Calculated properties

We ran LDA (VWN) on Ru6PtNi2 [P-3m1] and found that its near-Fermi-level density of states (DOS, window half-width ≈ 0.2 eV) is 1.282 states/eV per atom.

When orthorhombic BaCa₂Sn [Cmcm] is calculated with r2SCAN, the near-Fermi-level density of states (DOS, window half-width ≈ 0.2 eV) is 0.352 states/eV per atom.

We ran PBEsol on rhombohedral Ag₅Al₉Pd [R3] and found that its mean atomic volume is 17.1 Å³ per atom.

We ran MACE-MPA-0 (machine-learned potential) on tetragonal BeLi₂SiTe₄ [I4̄2m] and found that its Hill-averaged shear modulus G_H is 12.60 GPa, its VRH Young's modulus is 33.23 GPa, its C11 is 40.77 GPa, its C12 is 28.02 GPa, its C13 is 22.23 GPa and its C33 is 48.27 GPa.

We ran TM on tetragonal AgGa₅ [I4/mcm] and found that its near-Fermi-level density of states (DOS, window half-width ≈ 0.4 eV) is 0.325 states/eV per atom.

When tetragonal CdFe₂Si [P4/mmm] is calculated with r2SCAN-L, the near-Fermi-level density of states (DOS, window half-width ≈ 0.2 eV) is 0.879 states/eV per atom, the mean Fermi speed is 2.798 10⁵ m/s, the spin polarization near the Fermi level is -55.24 % and the highest spin magnetic moment among all atomic sites is 1.614 μB.

We ran TM on LaMn2Si2C [P4/mmm] (spins alternating (100) planes) and found that its net magnetic moment μ is 0.00 μ_B/atom.

We ran HSE06 on trigonal CoO₆PbRu [P312] and found that its calculated band gap is 0.00 eV.